DFT results

With PBE0-D3(BJ), we obtain for the gas-phase reaction W(iPr)Cl5 → WCl5 + iPr a W-C bond length to the leaving ligand in the reactant of 2.178 Å, a cumulative Wiberg-Mayer bond order of the leaving ligand to the remaining fragment of 0.80, a relaxed force constant of the bond that breaks of 137 N/m, a net Bader charge on the leaving group in the reactant of -0.10 e and an electronic bond dissociation energy without fragment relaxation of 216 kJ mol⁻¹.

Calculations on the gas-phase reaction WCl5(C2H4) → WCl5 + C2H4 with PBE0-D3(BJ) yield a W-C bond length to the leaving ligand in the reactant of 2.638 Å, a cumulative Wiberg-Mayer bond order of the leaving ligand to the remaining fragment of 0.41, a net Bader charge on the leaving group in the reactant of 0.11 e and an electronic bond dissociation energy without fragment relaxation of 96 kJ mol⁻¹.

Calculations on the gas-phase reaction W(CO)5(PEt3) → W(CO)4(PEt3) + CO with PBE0-D3(BJ) yield a W-C bond length to the leaving ligand in the reactant of 2.034 Å, a cumulative Wiberg-Mayer bond order of the leaving ligand to the remaining fragment of 0.86, a relaxed force constant of the bond that breaks of 256 N/m, a net Bader charge on the leaving group in the reactant of -0.32 e and an electronic bond dissociation energy without fragment relaxation of 234 kJ mol⁻¹.

With PBE0-D3(BJ), we obtain for the gas-phase reaction WEt6 → WEt5 + Et a W-C bond length to the leaving ligand in the reactant of 2.204 Å, a cumulative Wiberg-Mayer bond order of the leaving ligand to the remaining fragment of 0.81, a relaxed force constant of the bond that breaks of 167 N/m, a net Bader charge on the leaving group in the reactant of -0.33 e and an electronic bond dissociation energy without fragment relaxation of 247 kJ mol⁻¹.

With PBE0-D3(BJ), we obtain for the gas-phase reaction WEtCl5 → WCl5 + Et a W-C bond length to the leaving ligand in the reactant of 2.138 Å, a cumulative Wiberg-Mayer bond order of the leaving ligand to the remaining fragment of 0.85, a relaxed force constant of the bond that breaks of 154 N/m, a net Bader charge on the leaving group in the reactant of -0.16 e and an electronic bond dissociation energy without fragment relaxation of 229 kJ mol⁻¹.